* OH- and NH-terminated β-Si3N4(0001) (6.0 OH/nm², 6.0 NH/nm²), reaction O-H* + Ru(acac)3 → O-Ru(acac)2* + Hacac (Ru(acac)3 = tris(acetylacetonato)ruthenium), 1.50 nm² supercell, gas pressure 10 Pa: transition-state theory on HSE06-D3(BJ)//r2SCAN+rVV10 (remark: not checked against measurements; a lower, reacted state exists; the slab has a lower form) EA (Arrhenius) for volatile product desorption at 250 °C 1.18 eV, log10 of the first-order rate constant for desorption of the gaseous product in s⁻¹ at 250 °C 7.8
* a-In2O3 with interstitial H, 180-atom supercell, sample 5, EF at the CBM, referenced to ½H2: HSE06 (relaxed in HSE06) (remark: a learned potential made the glass; the activation energy is too high, to judge by measurements) sum of the lowest formation energy and the long-range migration barrier, charge +1 -0.24 eV
* wurtzite GaN [P63mc], As on N's site next to interstitial H, charge -1, Cs symmetry, local vibrational mode: the highest of 3, mainly a stretch of Ga-H: HSE06 at r2SCAN's lattice ν_harm 1863 cm⁻¹
* wurtzite-structure GaN containing 8.33 at.% calcium and 8.33 at.% germanium relative to total cations, zero stress, single Ga40Ca4Ge4N48 SQS, lowest-energy unconstrained switching path found, 48 f.u. reversed: HSE06 on r2SCAN+rVV10 geometries theoretical band gap (at the transition state) 2.70 eV
* gaseous Hf(NH3)⁺, doublet, cation of: amminehafnium: ωB97X-D3(BJ) zero point energy (ZPE) 1.025 eV, ω_min (harmonic) 353 cm⁻¹, highest harmonic vibrational frequency 3510 cm⁻¹
* solid C8H20Sb2 (SMILES C[CH2][Sb]([CH2]C)[Sb]([CH2]C)[CH2]C), molecular solid, P-1, 2 f.u. per primitive cell: r2SCAN+rVV10//rev-vdW-DF2 (remark: the same calculation in rev-vdW-DF2 missed its lab check on differences between like compounds; melting and decomposition are ignored; the crystal's bond lengths may be wrong, to judge by measurements) base-10 logarithm of the vapor pressure in Pa at 25 °C -2.0, base-10 logarithm of the vapor pressure in Pa at 50 °C -0.5, base-10 logarithm of the vapor pressure in Pa at 100 °C 1.8, base-10 logarithm of the vapor pressure in Pa at 150 °C 3.6, solid–vapour equilibrium temperature at 1 Torr 380 K
* α-AlF3 [R-3c], interstitial Ti, μi = μi(pure element) for every species: hybrid DFT (HSE06) (remark: a lower state may be missing; a hybrid suits this metal reservoir poorly; not checked against measurements) ΔHf (EF = E_VBM + Eg/2) 0.30 eV, stable charge state q at midgap EF 2 e, energy of formation for net charge +3 with the electron chemical potential at the VBM -13.83 eV, energy of formation for net charge +2 with the electron chemical potential at the VBM -10.23 eV, energy of formation for net charge +1 with the electron chemical potential at the VBM -2.30 eV, energy of formation for net charge 0 with the electron chemical potential at the VBM 5.94 eV
* bare RuAl(110) surface, Cl atom (in Cl3MoO; bonded to Mo) of reacted MoOCl4 (split into Cl3MoO (on Al and Ru) and Cl (on Al and Ru)), 1.00 nm⁻² coverage: r2SCAN+rVV10 (remark: other products may be lower) r(Cl-Mo) 2.30 angstrom, vertical distance above the highest heavy atom of the adsorbate-free surface 3.8 angstrom
* SiO2 (amorphous, 4.1 surface F per nm²), reaction F* + RuO4 → RuO4F* (bound by one of its O in the place of that F), 1.45 nm² of surface per supercell: HSE06-D3(BJ)//r2SCAN+rVV10 (remark: r2SCAN+rVV10 missed its lab check on barriers; one patch of a glass that a learned potential made; the saddle may be that of another motion; the slab has a lower form) transition-state energy relative to the adsorbed state 1.75 eV, ETS relative to the separated reactants 1.14 eV
* gaseous Si(CF3)2, name: bis(trifluoromethyl)silicon: binary-encounter-Bethe (BEB) theory on Hartree-Fock orbitals with an ωB97M-V threshold (remark: not checked against measurements) total ionisation cross section σ_ion for 100 eV electrons 10.8 Å², total ionisation cross section σ_ion for 200 eV electrons 9.89 Å², total ionisation cross section σ_ion for 500 eV electrons 6.54 Å², total ionisation cross section σ_ion for 1000 eV electrons 4.17 Å²
* 3C-SiC [F-43m], Si-on-C antisite defect, lowest-energy configuration for each charge state: hybrid DFT (HSE06) (remark: not checked against measurements) elastic dipole P at charge 0, with Pij = P δij (positive for expansion of the host) 22.4 eV
* InGaZnO4 (indium gallium zinc oxide) [P2/m], vacant Ga site, ordered-cation model, N↑ − N↓ equivalent to 1 μB at q = -2 and 0 μB at q = -3: hybrid DFT (HSE06) (remark: one charge is never the lowest (negative U); the same atoms are lower as another defect; the carrier changes its orbital on the way; such barriers missed their lab check, and real ones can be far lower) classical barrier to electron trapping by the defect in charge state -2, from configuration-coordinate curves 0.00 eV, Marcus electron-capture barrier, q = -2 0.03 eV, Marcus barrier for valence-band hole capture by the -3 charge state 0.09 eV
* gas-phase dissociation AlMe2(OH2) → AlMe(OH2) + CH3: CCSD(T)//ωB97X-D3(BJ) (remark: not checked against measurements) bond strength (BDE, 0 K) 2.07 eV
* H/Si(001)-(2×1) (fully covered apart from the reacting sites), band of the Ge-H stretch of GeH bonded to three Si (one mode per cell) at the reacting site before the step I* + H* → HI(g) (at facing atoms of two dimer rows (Si-I and Ge-H)), computational cell 2.4 nm² in area: r2SCAN+rVV10 (remark: not checked against measurements; this method's intensities are noisy on Si and Ge, and weak ones by twofold or more) absolute IR intensity A per cell (E-field perpendicular to the surface) 20 km/mol
* wurtzite-structure AlN containing 8.33 at.% magnesium and 8.33 at.% titanium relative to total cations, (0001) growth plane, +1% biaxial strain, disorder represented by a single quasi-random Al40Mg4Ti4N48 supercell: DFT (PBEsol) (remark: the same calculation in r2SCAN+rVV10 missed its lab check) k_t² 15.0 %
* amorphous HfSiO4, reaction Si-O + H2 → Si-H + H-O of one molecule with one Si-O bond, at one 1.62 Å bond picked as typical, with the attacked Si bonded to 4 O, and the leaving O to 2 Si at an angle of 133° to the bond: transition-state theory on r2SCAN+rVV10 (remark: not checked against measurements; a learned potential made the glass; the search is unsure in glasses with a metal; no tunnelling or back reaction) log10(k/s⁻¹) at 400 °C, with the molecule already next to the bond -9.2, log10 of the reaction rate per bond in s⁻¹ at 400 °C, in equilibrium with the gas at 1 bar -13.3, log10(k/s⁻¹) at 900 °C, with the molecule already next to the bond -0.9, log10 of the reaction rate per bond in s⁻¹ at 900 °C, in equilibrium with the gas at 1 bar -4.9